substitutional As at a Si dangling-bond site back-bonded to three N atoms near the SiO2/Si3N4 interface, distance from interface 1 into the amorphous Si3N4: 6.8 Å; TASK (remark: one site in one model; the same calculation in HSE06 missed its lab check); defect level (0/-2) above EV of a-Si3N4 2.62 eV